Formula & Space group & Case & Functional & Remark & Result \\
\hline
Ru3IrNiAl5 & P4mm & Pt substituting for Ni, 1 in 4 & optB88-vdW & doubtful: it includes the strain energy of another functional's geometry & substitution energy -0.79 eV \\
Ga5Al3P8 & Cm & substitutional germanium on the phosphorus site (GeP) (site 4 of 8), sublattice concentration 1/16 & r²SCAN+D3(BJ) & - & substitution energy 2.04 eV \\
Sr2ZnNBi & P2_1/m & (010) surface plane, film thickness 4.2 Å & vdW-DF-cx & doubtful: it includes the strain energy of another functional's geometry & E_surf 0.83 J/m^2 \\
NbRh3 & Pm-3m & - & LDA & doubtful: it includes the strain energy of another functional's geometry & ΔHf -0.51 eV atom⁻¹ \\